First-principles data

At the HSE06-D3(BJ)//r2SCAN+rVV10 level, the reaction O-H* + HfCp2Me2 → O-Hf(C5H5)2Me* + CH4 (HfCp2Me2 = bis(cyclopentadienyl)dimethylhafnium) at a full inhibitor layer of acetic acid (bound by AcOH + OH* → C2H3O2* + H2O; 3.4 per nm²), less one molecule per cell, on amorphous SiO2 with 4.1 OH per nm² (1.45 nm² cell) (remark: not checked against measurements; one patch of a glass that a learned potential made; the slab has a lower form) shows a transition-state level, with the zero of energy at the separated reactants of -0.08 eV, a barrier height measured from the adsorbed state of 0.77 eV, a transition-state energy difference between the inhibited and uninhibited surfaces (inhibited − uninhibited, each at its best site) of 0.76 eV, a ΔE_rxn (separated reactants → adsorbed products) of -2.06 eV and a ΔEr for non-interacting reactants going to non-interacting products of -2.36 eV.
According to r2SCAN+rVV10, the reaction Ru(dmbd)(CO)3 → Ru(dmbd)(CO)2* + CO* (Ru(dmbd)(CO)3 = tricarbonyl(2,3-dimethylbutadiene)ruthenium) at a full inhibitor layer of butylphosphonic acid (bound by BuPO3H2 → PC4H10O3* + ½ H2; 5.6 per nm²), less one molecule per cell, on bare TiN(100) (1.78 nm² cell) (remark: not checked against measurements; from a constrained structure, not a true saddle) has a transition-state level, with the zero of energy at the separated reactants of 3.93 eV and a transition-state energy difference between the inhibited and uninhibited surfaces (inhibited − uninhibited, each at its best site) of 4.93 eV.
According to optB88-vdW//r2SCAN+rVV10, the reaction O-[C3H9Si]* + MoO2Cl2 → O-MoOCl2(O[C3H9Si])* at a full inhibitor layer of (dimethylamino)trimethylsilane (bound by SiMe3(NMe2) + H* → SiC3H9* + C2H7N; 2.7 per nm²), less one molecule per cell, on OH-terminated amorphous Al2O3 (7.2 OH nm⁻²) (1.11 nm² cell) (remark: not checked against measurements; from a constrained structure, not a true saddle; one patch of a glass that a learned potential made; the slab has a lower form) has a transition-state level, with the zero of energy at the separated reactants of 0.16 eV and a barrier height measured from the adsorbed state of 1.64 eV.
At the optB88-vdW//r2SCAN+rVV10 level, the reaction [C4H9S]* + AlCl3 → Cl* + [C4H9S]AlCl2* at a full inhibitor layer of butanethiol (bound by BuSH → C4H9S* + ½ H2; 5.7 per nm²), less one molecule per cell, on pristine Ru(0001) (1.57 nm² cell) (remark: not checked against measurements; a higher saddle may lie on the way; an unconfirmed saddle) shows a transition-state level, with the zero of energy at the separated reactants of -1.49 eV and a barrier height measured from the adsorbed state of 0.63 eV.
At the r2SCAN+rVV10 level, the reaction AlCl3 → AlCl2* + Cl* at a full inhibitor layer of aniline (bound by aniline → C6H6N* + ½ H2; 2.0 per nm²) on bare W(110) (1.48 nm² cell) (remark: not checked against measurements) shows a transition-state level, with the zero of energy at the separated reactants of -2.45 eV, a barrier height measured from the adsorbed state of 0.33 eV and a ΔE_rxn (separated reactants → adsorbed products) of -2.89 eV.
At the r2SCAN on r2SCAN+rVV10 geometries level, the reaction Si-CH3 + NH3 → Si-NH2 + CH4 of one molecule with one Si-CH3 bond in carbon-doped oxide (SiCOH) with one CH3 for every three Si (amorphous Si30C10O55H30 model) (at one 1.83 Å bond picked as typical, with the attacked Si bonded to 3 O and 1 C, and the leaving C to 3 H and 1 Si at angles of 110°, 111° and 111° to the bond) (remark: barely checked against measurements; the glass is a bond-switching model; probably about 0.2 eV too low, to judge by coupled cluster on molecules) shows a relative TS energy ΔETS (w.r.t. the gas-phase reactant and guest-free glass) of 2.29 eV and an activation energy Ea from the lowest-energy pre-reaction state at the bond of 2.51 eV.
According to r2SCAN+rVV10, the reaction [C6H6N]* + Ru(tmm)(CO)3 → [C6H6N]Ru(tmm)(CO)2* + CO (Ru(tmm)(CO)3 = tricarbonyl(trimethylenemethane)ruthenium) at a full inhibitor layer of aniline (bound by aniline + OH* → C6H6N* + H2O; 3.9 per nm²) on OH-terminated amorphous Ta2O5 (4.7 OH nm⁻²) (1.27 nm² cell) (remark: not checked against measurements; one patch of a glass that a learned potential made; the slab has a lower form) has a transition-state level, with the zero of energy at the separated reactants of 1.91 eV, a barrier height measured from the adsorbed state of 2.47 eV, a ΔE_rxn (separated reactants → adsorbed products) of 1.91 eV and a ΔEr for non-interacting reactants going to non-interacting products of 1.92 eV.
At the rev-vdW-DF2//r2SCAN+rVV10 level, the reaction MoO2(acac)2 → MoO(acac)2* + O* (MoO2(acac)2 = bis(acetylacetonato)dioxomolybdenum) at a full inhibitor layer of butanethiol (bound by BuSH → C4H9S* + ½ H2; 5.9 per nm²), less one molecule per cell, on pristine Mo(110) (1.54 nm² cell) (remark: not checked against measurements; the inhibitors move aside, over an unknown barrier; the top may be a constrained point on the way into the layer) shows a transition-state level, with the zero of energy at the separated reactants of 1.97 eV and a transition-state energy difference between the inhibited and uninhibited surfaces (inhibited − uninhibited, each at its best site) of 7.68 eV.
According to ωB97M-V//r2SCAN+rVV10, the reaction O-H* + HfCp2Me2 → O-Hf(C5H5)Me2* + CpH (HfCp2Me2 = bis(cyclopentadienyl)dimethylhafnium) at a full inhibitor layer of acetylacetone (enol) (bound by Hacac + OH* → C5H7O2* + H2O; 3.3 per nm²) on OH-terminated amorphous HfO2 (6.7 OH nm⁻²) (1.19 nm² cell) (remark: not checked against measurements; from a constrained structure, not a true saddle; one patch of a glass that a learned potential made) has a transition-state level, with the zero of energy at the separated reactants of 3.54 eV, a barrier height measured from the adsorbed state of 4.30 eV and a transition-state energy difference between the inhibited and uninhibited surfaces (inhibited − uninhibited, each at its best site) of 3.50 eV.
According to r2SCAN+rVV10, the reaction C5HF6O2* + H2 → Hhfac + H* at a full inhibitor layer of hexafluoroacetylacetone (enol) (bound by Hhfac → C5HO2F6* + ½ H2; 2.7 per nm²) on pristine Cu(111) (1.48 nm² cell) (remark: this method missed its lab check on layers' densities and losses; a lower path may exist) has a transition-state level, with the zero of energy at the separated reactants of 0.58 eV and a highest barrier measured from an on-path minimum of 0.53 eV.
At the rev-vdW-DF2 on r2SCAN+rVV10 geometries level, the reaction Si-O + H2 → Si-H + H-O of one molecule with one Si-O bond in amorphous HfSiO4 (lowest found in a search over such bonds) (remark: barely checked against measurements; a learned potential made the glass; probably about 0.2 eV too low, to judge by coupled cluster on molecules; the search is unsure in glasses with a metal; the attacked bond doesn't fully break) shows a relative TS energy ΔETS (w.r.t. the gas-phase reactant and guest-free glass) of 1.44 eV.
At the r2SCAN+rVV10 level, the reaction Hf(NMe2)4 → C8H23HfN4* + H* (by C-H scission; Hf(NMe2)4 = tetrakis(dimethylamido)hafnium) at a full inhibitor layer of bis(dimethylamino)dimethylsilane (bound by SiMe2(NMe2)2 → SiC6H17N2* + ½ H2; 1.2 per nm²) on bare Pt(111) (1.67 nm² cell) (remark: not checked against measurements; an unconfirmed saddle; other bonds change too) shows a transition-state level, with the zero of energy at the separated reactants of -0.98 eV, a barrier height measured from the adsorbed state of 0.66 eV and a transition-state energy difference between the inhibited and uninhibited surfaces (inhibited − uninhibited, each at its best site) of 2.54 eV.
According to PBE0-D3(BJ) on r2SCAN+rVV10 geometries, the reaction P=O + HF → P(F)-OH of one molecule with one P=O bond in Si28B6P4O75 model of BPSG with three B and two P for every 14 Si (at one 1.45 Å bond picked as typical, with the attacked P bonded to O at 1.45, O at 1.57, O at 1.57 and O at 1.58 Å, and the double bond's O to P at 1.45 Å, the 2nd of 2 such) (remark: barely checked against measurements; the glass is a bond-switching model; probably about 0.2 eV too low, to judge by coupled cluster on molecules) has a relative TS energy ΔETS (w.r.t. the gas-phase reactant and guest-free glass) of 0.47 eV and an activation energy Ea from the lowest-energy pre-reaction state at the bond of 1.25 eV.
At the HSE06-D3(BJ)//r2SCAN+rVV10 level, the reaction O-H* + MoCl5 → O-MoCl4* + HCl at a full inhibitor layer of acetylacetone (enol) (bound by Hacac + OH* → C5H7O2* + H2O; 3.0 per nm²), less one molecule per cell, on hydroxylated (-111) surface of monoclinic ZrO2, with 4.5 bridging OH groups per nm² (1.33 nm² cell) (remark: not checked against measurements; from a constrained structure, not a true saddle; the reference layer relaxed to a lower form; the top may be a constrained point on the way into the layer) shows a transition-state level, with the zero of energy at the separated reactants of -0.57 eV and a transition-state energy difference between the inhibited and uninhibited surfaces (inhibited − uninhibited, each at its best site) of 1.87 eV.
According to r2SCAN+rVV10, the reaction Hf(NMe2)4 → C8H23HfN4* + H* (by C-H scission; Hf(NMe2)4 = tetrakis(dimethylamido)hafnium) at a full inhibitor layer of aniline (bound by aniline → C6H6N* + H*; 4.5 per nm²), less one molecule per cell, on clean C54-TiSi2(001) (1.57 nm² cell) (remark: not checked against measurements; other bonds change too; the inhibitors move aside, over an unknown barrier; the slab has a lower form) has a transition-state level, with the zero of energy at the separated reactants of 1.18 eV, a barrier height measured from the adsorbed state of 2.09 eV, a transition-state energy difference between the inhibited and uninhibited surfaces (inhibited − uninhibited, each at its best site) of 3.64 eV and a ΔE_rxn (separated reactants → adsorbed products) of 0.60 eV.
At the rev-vdW-DF2 on r2SCAN+rVV10 geometries level, the reaction Si-O + HCl → Si-Cl + H-O of one molecule with one Si-O bond in porous organosilicate glass (SiCOH) with a CH3:Si ratio of 2:3 (Si27C18O45H54 model) (at one 1.63 Å bond picked for a low product, with the attacked Si bonded to 3 O and 1 C, and the leaving O to 2 Si at an angle of 151° to the bond) (remark: barely checked against measurements; the glass is a bond-switching model; probably about 0.2 eV too low, to judge by coupled cluster on molecules) shows a relative TS energy ΔETS (w.r.t. the gas-phase reactant and guest-free glass) of 0.91 eV and an activation energy Ea from the lowest-energy pre-reaction state at the bond of 1.25 eV.
According to PBE0-D3(BJ) on r2SCAN+rVV10 geometries, the reaction P=O + HF → P(F)-OH of one molecule with one P=O bond in phosphosilicate glass with one P to eight Si (modelled as Si32P4O74) (lowest found in a search over such bonds) (remark: barely checked against measurements; the glass is a bond-switching model; probably about 0.2 eV too low, to judge by coupled cluster on molecules) has a relative TS energy ΔETS (w.r.t. the gas-phase reactant and guest-free glass) of 0.17 eV.
According to HSE06-D3(BJ)//r2SCAN+rVV10, the reaction [CH2O3S]H* + RuO4 → [CH2O3S]ORuO2(OH)* at a full inhibitor layer of methanesulfonic acid (bound by MeSO3H + NH2* → CH3SO3* + NH3; 3.4 per nm²), less one molecule per cell, on amorphous Si3N4 with 4.3 NH2 and 4.3 NH per nm² (1.16 nm² cell) (remark: not checked against measurements; an unconfirmed saddle; its edge-sharing tetrahedra may be unusually reactive; one patch of a glass that a learned potential made; the slab has a lower form) has a transition-state level, with the zero of energy at the separated reactants of 0.57 eV and a barrier height measured from the adsorbed state of 1.24 eV.
At the rev-vdW-DF2 on r2SCAN+rVV10 geometries level, the reaction Hf-N + H2O → Hf-OH + H-N of one molecule with one Hf-N bond in vitreous Hf2Si2O5N2 (lowest found in a search over such bonds) (remark: barely checked against measurements; a learned potential made the glass; probably about 0.2 eV too low, to judge by coupled cluster on molecules; the search is unsure in glasses with a metal; the attacked bond doesn't fully break) shows a relative TS energy ΔETS (w.r.t. the gas-phase reactant and guest-free glass) of -0.56 eV.
At the r2SCAN+rVV10 level, the reaction Si-C + H2O → Si-OH + H-C of one molecule with one Si-C bond in amorphous SiOCN (hydrogen content 11 at.%, cell composition Si40O40N18C10H14) (at one 1.88 Å bond picked as typical, with the attacked Si bonded to 2 O, 1 N and 1 C, and the leaving C to 2 H and 2 Si at angles of 106°, 106° and 129° to the bond) (remark: barely checked against measurements; the glass is a bond-switching model; probably about 0.2 eV too low, to judge by coupled cluster on molecules) shows a relative TS energy ΔETS (w.r.t. the gas-phase reactant and guest-free glass) of 1.65 eV and an activation energy Ea from the lowest-energy pre-reaction state at the bond of 2.07 eV.
At the r2SCAN+rVV10 level, the reaction O-H* + Ru(tmm)(CO)3 → O-Ru(CO)3(tmm·H)* (Ru(tmm)(CO)3 = tricarbonyl(trimethylenemethane)ruthenium) at a full inhibitor layer of aniline (bound by aniline + OH* → C6H6N* + H2O; 4.2 per nm²) on Cu2O(100) with 5.6 bridging OH per nm² (a model of copper's native oxide) (1.43 nm² cell) (remark: not checked against measurements; from a constrained structure, not a true saddle) shows a transition-state level, with the zero of energy at the separated reactants of 3.45 eV, a barrier height measured from the adsorbed state of 3.98 eV and a transition-state energy difference between the inhibited and uninhibited surfaces (inhibited − uninhibited, each at its best site) of 3.26 eV.
According to r2SCAN on r2SCAN+rVV10 geometries, the reaction B-C + H2O → B-OH + H-C of one molecule with one B-C bond in amorphous SiBCN with 8% H (modelled as Si28B24N54C8H10) (at one 1.59 Å bond picked for a low transition state, with the attacked B bonded to 2 N and 1 C, and the leaving C to 3 B and 1 Si at angles of 99°, 116° and 126° to the bond) (remark: barely checked against measurements; the glass is a bond-switching model; this glass's gap and easiest reactions may be those of defects; probably about 0.2 eV too low, to judge by coupled cluster on molecules) has a relative TS energy ΔETS (w.r.t. the gas-phase reactant and guest-free glass) of 0.13 eV and an activation energy Ea from the lowest-energy pre-reaction state at the bond of 0.98 eV.